We ran rev-vdW-DF2//r2SCAN+rVV10 on the reaction PHC(CH3)3* → PC(CH3)3* + H* (decomposition of an adsorbed fragment; the group's H moves to a surface Ge atom that is three or more bonds from its site, and its P atom bonds to a surface Ge atom that is two bonds from its site) at the two atoms of one dimer (Ge-PHC(CH3)3 and Ge-H) on clean Ge(001)-(2×1) apart from the reaction site (2.56 nm² cell) (remark: r2SCAN+rVV10 missed its lab check on barriers) and found that its barrier height is 1.25 eV and its ΔE‡_rev is 0.95 eV.

We ran HSE06-D3(BJ)//r2SCAN+rVV10 on the reaction Ga-O-H* + ZnEt2 → Ga-O-ZnEt* + C2H6 (next cycle's ligand exchange; following O-H* + GaMe3 → O-GaMe2* + CH4 and then O-GaMe2* + H2O → O-GaMe(OH)* + CH4 and then O-GaMe(OH)* + H2O → O-Ga(OH)2* + CH4; the grafted Ga is bonded to one O and one OH of the surface) on α-cristobalite SiO$_{2}$(101) slab with 4.9 single Si–OH groups per square nanometer of surface (1.63 nm² cell) (remark: r2SCAN+rVV10 missed its lab check on barriers; the starting surface has a lower form) and found that its forward barrier from the adsorbed state is 0.97 eV, its barrier height measured from the separated reactants is 0.18 eV, its backward activation energy from the adsorbed product complex is 1.78 eV and its overall barrier for reaction and desorption, taken as the largest uphill energy difference from any earlier to any later state is 0.97 eV.

We ran r2SCAN+rVV10 on the etch step (*N)2(*NH)Si(OH) + H2O(g) + H2O(g) → (*N)2Si(OH)2···*NH2 + H2O(g) (H2O adding across the Si-N back bond (to *NH), with a second H2O as the proton's relay) on amorphous Si3N4 with 4.3 NH2 and 4.3 NH per nm² (at the Si that starts bonded to O at 1.64, N at 1.71, N at 1.79 and N at 1.86 Å, 1.16 nm² cell) (remark: this method missed its lab check on barriers; a lower path may exist; its edge-sharing tetrahedra may be unusually reactive; one patch of a glass that a learned potential made; one site of one small amorphous model; other bonds change too; the surface is metastable, as it has a lower form) and found that its forward barrier from the adsorbed state is 1.77 eV, its energy of the transition state with respect to the infinitely separated reactants is 0.35 eV and its backward barrier from the surface-bound products is 3.61 eV.

When the etch step H(g) → H (on its neighbour Si), with the surface's Ge-Si parted (the first reaction of H• near the Ge-Si dimer bond of (*Si)2(*SiF)GeF) on Si$_{0.5}$Ge$_{0.5}$(100)-(2×1) with its dimer atoms each bearing one F (near the site: one Si atom starts bonded to F at 1.59, Ge at 2.38, Ge at 2.39, Ge at 2.46 Å, 1.22 nm² cell) is calculated with r2SCAN+rVV10 (remark: this method missed its lab check on barriers; another bond may react more easily; no saddle was found; one random arrangement of the alloy; semilocal DFT tends to lower or remove radicals' barriers), the E$_{TS}$ − E$_{IS}$ is 0.00 eV.